{"formula": "GaN", "case": "Cr dopant on a Ga site, charge -1, spin 2, about C3v symmetry, nucleus: Ga with 4 N at 1.92 to 1.97 Å, 3.17 Å from the atom with the most spin, mean of 3 alike", "xc": "HSE06 hybrid DFT", "remark": "the isotropic part lacks core polarization", "Fermi contact term for ⁶⁹Ga [MHz]": 20.4, "b(⁶⁹Ga) (axial hf term, A∥ = a + 2b) [MHz]": 0.88}
{"formula": "gaseous Ag3(C5HF6N2)3 in the saturated vapor over solid Ag3(C5HF6N2)3 (C5HF6N2 has SMILES FC(F)(F)c1cc(C(F)(F)F)[n-]n1)", "case": "molecular crystal, space group P-1, 2 formula units per primitive cell, an ordered model of a disordered crystal", "xc": "r²SCAN-D4//rev-vdW-DF2", "remark": "the same calculation in rev-vdW-DF2 missed its lab check on differences between like compounds; melting and decomposition are ignored; this method overstates metal-organics' vapor pressures, on average over tenfold; a very soft mode may overstate the entropy and pressure", "gas-phase mole fraction at the 1 Torr saturation temperature": 1}
{"formula": "aqueous cleavage of the Si-O bond of SiH2(SiH3)-OH (a cluster model of silicon) by F⁻", "case": "3 further explicit waters, etchant at 1 mol/L, associative path", "xc": "PBE0-D3(BJ)/SMD//B3LYP-D4", "remark": "this method missed its lab check; rough, as its top isn't a saddle", "decadic logarithm of the Eyring–Polanyi rate per bond in s⁻¹ at 25 °C with etchant at 1 mol dm⁻³": -2.4}
{"formula": "SiH4 adsorbed on silicon-terminated TaSi2(10-12) after deposition of 11.8 at./nm² of silicon", "case": "1.53 nm² cell", "xc": "RPBE//rev-vdW-DF2", "remark": "the same calculation in rev-vdW-DF2 missed its lab check on clean surfaces; an adsorbed state may be short-lived; the clean surface was searched harder than the layer; it binds differently on the clean surface", "change in adsorption energy relative to the clean surface (positive = weaker binding) [eV]": 0.41}
{"formula": "Si nitride Si-N scission by H3PO4 (SiF3-N(SiH3)2 cluster, aqueous phase)", "case": "2 further explicit waters, etchant at 1 mol/L, associative path", "xc": "r²SCAN-D4/SMD//B3LYP-D4", "remark": "this method missed its lab check; ωB97M-V's Si-N barriers are far below those from measured etch rates", "free energy of activation ΔG_act (25 °C, max. rise from reactants or any prior minimum) [kJ mol⁻¹]": 40.3, "decadic logarithm of the Eyring–Polanyi rate per bond in s⁻¹ at 25 °C with etchant at 1 mol dm⁻³": 5.7}
{"formula": "tetragonal SrTiO3", "sg": "I4/mcm", "case": "Au on Ti's site, charge -1, atom: Sr with 12 O at 2.59 to 3.16 Å, 3.4 Å from the defect", "xc": "PBEsol ΔSCF on r²SCAN geometries", "remark": "such values missed their lab check, which had only other elements", "EB(Sr 3d) − EB(Sr 3d, perfect crystal) [eV]": 0.09}
{"formula": "amorphous In-Zn-O with In:Zn = 1:2", "case": "O atom (bonded to 2 In and 2 Zn at 1.94 to 2.41 Å), defect-free, quenched sample 4", "xc": "r²SCAN with semicore states", "remark": "such values missed their lab check; a learned potential made the glass", "C_Q (e²qQ/h) of ¹⁷O [MHz]": -2.45}
{"formula": "gas-phase proton-transfer reaction TaClF4 + HCl → TaCl2F3 + HF", "xc": "ωB97X-D3(BJ)", "reaction entropy change ΔS at 298 K and a pressure of 1 bar [J/(mol K)]": -3.0, "ZPE correction to ΔH_rxn [kJ mol⁻¹]": 4.1}
{"formula": "tetragonal (P42/nmc) Hf0.5Zr0.5O2 with Y on 3.12% of the cation sites and P on 3.12% of the cation sites", "case": "stress-free, one quasi-random Hf15Zr15YPO64 cell", "xc": "HSE06 on r²SCAN+rVV10 geometries", "remark": "the same calculation in r2SCAN+rVV10 missed its lab check", "energy referenced to the polar Pca21 structure [meV per formula unit]": -23.6}
{"formula": "clean aluminum (111) surface", "case": "ordered monolayer of the carboxylic acid C7HF5O2 (R-COOH → RCOO* + ½ H2, R = pentafluorophenyl), 2.9 molecules per nm², 1 per cell", "xc": "BEEF-vdW on rev-vdW-DF2 geometries", "remark": "not checked against measurements", "Φ_bare [eV]": 4.26}
{"formula": "wurtzite AlN with Y on 8.33% of the cation sites", "case": "(0001) film at -3% biaxial strain, one quasi-random Al44Y4N48 cell, uniform polarization reversal through the layered hexagonal structure", "xc": "DFT (PBEsol)", "spontaneous polarisation along c, taken as half the switched charge [μC/cm2]": 141.8}
{"formula": "elementary step Al(CH3)2Cl* → Al(CH3)Cl* + CH3* over the Al/Co termination of CoAl(110) after deposition of 14.3 Al atoms per nm²", "case": "0.91 nm² cell", "xc": "r²SCAN+rVV10//rev-vdW-DF2", "remark": "the same calculation in rev-vdW-DF2 missed its lab check on clean surfaces' barriers; the slab's lower magnetic state isn't used; the clean surface's value is doubtful", "ΔEa,app (covered − clean), with gas-phase reference states [eV]": -0.01}